Calculated properties

gadolinium rhodium silicide GdRhSi (Pnma), (110) face, 7.3 Å thick layer
functional: HISS
theoretical bandgap energy: 0.00 eV

scandium silicide Sc5Si3 (P63/mcm), Sc-site In (8-fold site), 1 in every 30 substituted
functional: r2SCAN+SOC
DOS near E_F (about ±0.4 eV): 0.603 states/eV per atom

magnesium yttrium fluoride MgY2F8 (C2/m), (001) face, 8.6 Å thick layer
functional: r2SCAN
E_vac − E_CBM: 0.92 eV

RhSbSe4 (C2/m), isolated sheet, 4L
functional: N12
E_vac − E_CBM: 4.52 eV

calcium indium nitride Ca3InN3 (P63/m), (0001) face, 7.5 Å thick layer
functional: r2SCAN+SOC
surface energy per unit area: 0.62 J m⁻²

AuZn5 (P-62m), (10-10) surface, 4.1 Å film
functional: HSE06
work function Φ: 3.91 eV

montebrasite (LiHAlPO5), Al-site Si (site 1 of 2), 1 in every 4 substituted
functional: PET-OMat-S+D3(BJ) (machine-learned potential)
energy of substitution: 2.72 eV

SnGe7Se3Te5 (Pm), Te-site S (site 2 of 5), 1 in every 10 substituted
functional: HSE06
remark: doubtful: it includes the strain energy of another functional's geometry
energy of substitution: -0.17 eV

Nb4AgAu11 intermetallic (Cm), dopants on mutually distant sites
functional: HSEsol
DOS near E_F (about ±0.4 eV): 0.461 states/eV per atom

nickel copper telluride NiCuTe (P4/nmm)
functional: rVV10
DOS near E_F (about ±0.2 eV): 0.494 states/eV per atom

Li2Ti2Pt2AlGa (P4mm)
functional: PET-OMAD-S (machine-learned potential)
mixing enthalpy with respect to P4/nmm LiTiPtGa and P4/nmm LiTiPtAl: 1.249 meV per atom

NiGeP3 (Cc), (010) face, 15.8 Å thick layer
functional: PBEsol
DOS near E_F (about ±0.2 eV): 0.295 states/eV per atom

chalcopyrite CuBS2, Cu-site In, 1 in every 10 substituted
functional: PBEsol
energy of substitution: 3.30 eV

Fe5Co3PdNi intermetallic (P4mm), (110) face, 5.7 Å thick layer
functional: vdW-DF
remark: doubtful: it includes the strain energy of another functional's geometry
surface energy per unit area: 2.03 J m⁻²

Zr2Ru2Ir3Rh intermetallic (Fmmm)
functional: r2SCAN
DOS near E_F (about ±0.4 eV): 0.923 states/eV per atom
mixing enthalpy with respect to P4/mmm ZrRuIr2 and P4/mmm ZrRuRh2: -2.071 meV per atom

scandium sulfide Sc5S6 (C2/m)
functional: r2SCAN
DOS near E_F (about ±0.4 eV): 0.403 states/eV per atom